Calculated properties

- Ti4AlGeN2(11-20) slab [P-6m2], 6.0 Å thick film: DFT (r2SCAN) E_surf 2.1 J/m²
- Sc5Pd4Zn [P4/mmm], (110) surface, 6.9 Å film: DFT (r2SCAN) mean nearest-neighbour (NN) spacing 2.766 Å, film thickness measured between the outermost atomic centers 4.728 Å, smallest interatomic separation 2.671 Å
- In6GaTe4Se3 [Cm], Se-site S (SSe) (site 3 of 3), substitution level 1/9: DFT-PBEsol a-axis length 7.332 Å, cell parameter along the b axis 4.218 Å, lattice parameter c 24.06 Å, mean distance between the dopant and its 6 nearest neighbours 2.785 Å, relative change in volume per atom -0.497 %
- SrPt2As2 [P21/c], (010) surface, 4.5 Å film: mBEEF (remark: doubtful: it includes the strain energy of another functional's geometry) E_surf 0.6 J/m²
- delafossite YCuO2 [R-3m], Y-site Ti (TiY), substitution level 1/7: HISS theoretical energy gap between occupied and unoccupied states 3.649 eV, total spin moment per cell 1 μB, largest on-site spin moment 0.811 μB
- TiNbCo4Al2 [P-4m2], neutral Al-on-Ti antisite defect (AlTi), 32 atoms per supercell: DFT (r2SCAN) average outward movement of the atoms coordinating the defect site -0.008 Å, greatest distance moved by any host atom 0.044 Å
- L12 Pt3In, Pt-site Ni (NiPt), substitution level 1/24: DFT-PBEsol DOS within ~0.4 eV of EF 0.727 states/eV per atom
- Fe6GaAl [P4/mmm]: vdW-DF-C09 DOS within ~0.4 eV of EF 0.703 states/eV per atom, spin polarization ratio near the Fermi energy -19.55 %, largest on-site spin moment 2.293 μB
- CsH2N [P1], N-site C (CN), substitution level 1/8: DFT-PBEsol a-axis length 4.219 Å, cell parameter along the b axis 4.544 Å, lattice parameter c 4.580 Å, mean distance between the dopant and its 2 nearest neighbours 1.128 Å, relative change in volume per atom 1.725 %
- CaMg5As4(11-20) slab [P-3m1], 4.3 Å thick film: SG4 valence band maximum below the vacuum level 4.4 eV
- AgInSn(11-20) slab [R3m], 6.7 Å thick film: hybrid DFT (HSE06) theoretical bandgap energy 0.0 eV
- Ga5P2AsSb2 [C2], P-site Si (SiP) (site 1 of 2), substitution level 1/6: SG4 theoretical energy gap between occupied and unoccupied states 0.000 eV